{"formula": "intermetallic LuY₂FeCo₈", "sg": "#160", "xc": "SevenNet-0 (machine-learned potential)", "volume per atom [Å^3/atom]": 14.4}
{"formula": "(100) intermetallic Cu₅In surface", "sg": "#65", "case": "7.6 Å film", "xc": "LDA", "electron work function [eV]": 4.72}
{"formula": "In2Ga3AsSb4", "sg": "R3m", "case": "(11-20) surface, 4.4 Å film", "xc": "PBEsol", "ionization energy [eV]": 4.90}
{"formula": "thiodithiazyl dichloride", "sg": "#4", "case": "free-standing 2D crystal, 3 layers", "xc": "r2SCAN+D3(BJ)", "remark": "doubtful", "ionization energy [eV]": 5.75}
{"formula": "ZnHg3Se4", "sg": "Cm", "xc": "r2SCAN", "calculated Eg [eV]": 0.00}
{"formula": "strontium gold copper silicide Sr₂Au₄CuSi₃", "sg": "#115", "case": "Ag_{Au} defect (site 2 of 3), 1 in 12", "xc": "PBEsol", "remark": "doubtful: it relaxed to a cell whose proportions differ from the given one's by over 8%", "substitutional energy [eV]": 0.48}
{"formula": "intermetallic Fe₅Co", "sg": "#164", "xc": "r2SCAN", "formation energy [eV/atom]": -0.09}
{"formula": "(100) intermetallic BaPd₂Sn₂ surface", "sg": "#129", "case": "9.5 Å film", "xc": "r2SCAN", "surface energy per unit area [J m⁻²]": 0.78}